RPBE//r²SCAN+rVV10 gives the etch step (*O)TiF3 + H2O(g) → *OH + TiF3(OH)(g) (H2O breaking the last Ti-O back bond; once the site has reacted with 2 HF; Ti in place of the reacting Si atom; the site also has a dative bond to *OH) on α-cristobalite SiO2(101) with 4.9 single silanols per nm² (1.63 nm² cell) (remark: not checked against measurements) an energy change on adsorption of the intact reactant (negative if bound) of -0.27 eV, an overall reaction energy (isolated reactants to isolated products) of -0.05 eV, a ΔE on going from isolated reactants to isolated products at the preferred site among those tested of -0.08 eV, a reaction energy before product desorption (relative to isolated reactants) of -0.18 eV and a desorption energy E_des of the volatile product of 0.13 eV.